DFT results

crystal & case & theory & remark & d_min(Rh–Al), adsorbate Rh to surface Al [angstrom] & shortest bond from adsorbate Rh to surface Rh [angstrom] & longest intra-adsorbate Rh-C bond length [angstrom] & longest intra-adsorbate C-H bond length [angstrom] & maximum C-C bond length within the adsorbate [angstrom] \\
\hline
Rh(CH2CHCH2) adsorbed on Al/Rh-terminated RhAl(110) precovered with 3.0 Cl per nm² & 1.01 nm² cell & rev-vdW-DF2 & the layer rearranges into a higher form than its reference, and a lower one may exist & 2.43 & 2.79 & 2.27 & 1.10 & 1.42 \\